- one additional Cl atom incorporated in an amorphous Al60Ti40 matrix, in one cell, at the most stable site, with nearby atoms Ti 2.34, Ti 2.34, Ti 2.45, Ti 2.63, Al 2.66 Å away: r²SCAN (remark: a most stable site has a host atom moved to another place, and a lower one may have been missed; a learned potential made the glass) lowest of the three Cl vibrational frequencies with host atoms fixed 189 1/cm, second-highest of the three vibrational frequencies of Cl in the frozen host 209 1/cm, highest of the three local vibrational mode (LVM) frequencies of Cl in the frozen host 343 1/cm
- one additional Cl atom incorporated in an amorphous W2N matrix, in one cell, at the most stable site, with nearby atoms W 2.37, W 2.46, W 2.60, W 2.69 Å away: r²SCAN (remark: a most stable site has a host atom moved to another place, and a lower one may have been missed; a learned potential made the glass) lowest of the three Cl vibrational frequencies with host atoms fixed 248 1/cm, second-highest of the three vibrational frequencies of Cl in the frozen host 290 1/cm, highest of the three local vibrational mode (LVM) frequencies of Cl in the frozen host 348 1/cm